DFT results

At the GGA-PBE level, MoRu2Co (space group P4/mmm) shows a bulk modulus K of 284 GPa. According to MACE-MPA-0 (machine-learned potential), LuInGa2O6 (space group Cm) has a bulk modulus K of 120 GPa. According to PET-MAD-S 1.6 (machine-learned potential), zinc blende SnGe has a bulk modulus K of 49 GPa. At the SevenNet-l3i5+D3(BJ) (machine-learned potential) level, aluminate sodalite Cd4Al6O12S shows a bulk modulus K of 101 GPa. According to GGA-PBEsol, GaBP2 (space group P-4m2) has a bulk modulus K of 117 GPa. According to Stillinger-Weber (force field), Zn3S2Te (space group P3m1) has a bulk modulus K of 106 GPa. At the SevenNet-l3i5 (machine-learned potential) level, La2Mn2O7 (space group Fd-3m) (constrained to the Y2Mn2O7 lattice) shows a bulk modulus K of 272 GPa. At the GGA-PBEsol level, Al3Pt (space group Pm-3m) shows a bulk modulus K of 136 GPa. In the lab, NbC (Fm-3m) shows a bulk modulus of 296 GPa. At the GGA-PBEsol level, rock salt NbC (space group Fm-3m) shows a bulk modulus K of 323 GPa. According to GGA-PBEsol, Sc2AlGaN4 (space group Pmmm) has a bulk modulus K of 218 GPa. According to PET-OMat-S (machine-learned potential), NiTiF6 (space group Fm-3m) has a bulk modulus K of 89 GPa. According to PET-OMat-S (machine-learned potential), MgHgZn2Te4 (space group Cm) has a bulk modulus K of 37 GPa.